Calculations on a neutral Sc vacancy (site 2 of 2) in Sc6S5 [C2/m] (33-atom cell) with HSE yield an electronic DOS in a window of about ±0.4 eV centered on the Fermi energy of 0.374 states/eV per atom.
Calculations on a neutral cobalt monovacancy (V_Co) (next to 6 Co, 4 Cu and 2 Ni) in Co4 Cu3 Ni1 [R-3m] (32-atom cell) with GGA-PBEsol yield an electronic DOS in a window of about ±0.4 eV centered on the Fermi energy of 1.103 states/eV per atom, a spin polarization P close to the Fermi level of -66.23 %, a net spin magnetisation per cell of 26.17 Bohr magnetons and a maximum site-projected spin moment of 1.676 Bohr magnetons.